DFT results

RPBE ΔSCF on r2SCAN+rVV10 geometries predicts that a surface Mo atom (bonded to 2 O and 10 Mo, and to Cl of the adsorbate; 1.1 Å below the adsorbate-free surface's top heavy atom; one of 2 alike) beside intact adsorbed TaCl5 on Mo(110)-(2×1) with 0.5 ML of O in threefold hollow sites (surface coverage 0.89 nm⁻²) (remark: its lab check passed, but had no case like this; at best metastable, as a reacted form is lower) has a Mo 3d5/2 binding energy (referenced to the Fermi level, calibrated to one measured line) of 228.26 eV and a Mo 3d5/2 relative binding energy (substrate line set to zero) of 0.36 eV.